First-principles data

Compound  Space group  Case  Method  Result
pentaniobium trisilicide (Nb₅Si₃)  P6₃/mcm  silicon-site platinum (Pt_{Si}), 8.33% Pt  HISS  density of states within about 0.4 eV of the Fermi level 0.429 states/eV per atom
Ca₂MgCu₃As₄  C222  copper-site cobalt (Co_{Cu}) (4-fold site), 1 in 9  HISS  density of states within about 0.4 eV of the Fermi level 0.075 states/eV per atom; spin polarisation near the Fermi level -0.50 %; net spin moment of the cell 1.986 μB; largest spin moment on one atom 1.899 μB